Task: estimate the transition-state theory on rev-vdW-DF2//r2SCAN+rVV10 result for the reaction C3H9Si* + H2 → C3H10Si + H* at a full inhibitor layer of chlorotrimethylsilane (bound by SiMe3Cl → SiC3H9* + Cl*; 2.2 per nm²) on bare TiN(100) (1.78 nm² cell, gas at 10 Pa) (remark: r2SCAN+rVV10 missed its lab check on layers' densities and losses; the loss may only thin the layer).
Answer: log10 of the net rate per site in s⁻¹ at 150 °C, ignoring competing reactions -5.7, log10 of the net rate per site in s⁻¹ at 250 °C, ignoring competing reactions -4.1, log10 of the net rate per site in s⁻¹ at 350 °C, ignoring competing reactions -3.0 and log10 of the net rate per site in s⁻¹ at 450 °C, ignoring competing reactions -2.2